First-principles data

According to PBE0@PBE, ordered Mg0.5Zn0.5In2O4 [F-43m] has a calculated minimum direct band gap of 3.878 eV.
At the GGA-PBEsol level, Na2Mn3NbO8 [R-3m] (remark: not the ground state) shows a net magnetization of 0.84 μ_B/atom.
According to GGA-PBEsol, TiV2NbO8 [Pmmm] (at 20 GPa) has a net magnetization of 0.23 μ_B/atom.
According to GFN1-xTB (tight binding), HfTi4N5 [Immm] (at 2 GPa) has an atomic volume of 9.3 Å^3/atom.
At the WC level, TaWB2 [R-3m] shows a calculated band gap of 0.00 eV.
According to HSE, a sheet of platinum disulfide has an EA of 4.33 eV.
According to r2SCAN+rVV10, lanthanum tantalate [P2/c] (uniaxial ε_[001] = +1%, ε⊥ = 0) has a directionally averaged hole effective mass (harmonic mean) of 1.918 m_e, an E_strained − E_unstrained of 1.138 meV per atom and a longitudinal stress in uniaxial tension (+) or compression (−) of 2.658 GPa.
According to GGA-PBE, Ge3CoP3 [P21] has a unit-cell parameter a of 6.117 angstrom, a b of 5.894 angstrom, a length of lattice vector c of 13.18 angstrom and a cell angle beta (conventional cell) of 90.20 degrees.
At the PET-MAD-S 1.6 (machine-learned potential) level, NaTlO2 [R-3m] shows an atomic volume of 13.4 Å^3/atom.
According to GGA-PBE, NbV [Cmmm] has an atomic volume of 15.9 Å^3/atom.
At the r²SCAN level, ordered Mg0.75Hg0.25 [P6_3/mmc] (remark: doubtful: the k-mesh, or the interpolation on it, may be too coarse) shows a DOS(EF) of 0.310 states/eV per atom.
At the GW (G₀W₀@PBE) level, wurtzite AlN [P63mc] shows a calculated minimum direct band gap of 5.616 eV. Measurements on it find a band gap of 6.2 eV (2H, 300 K).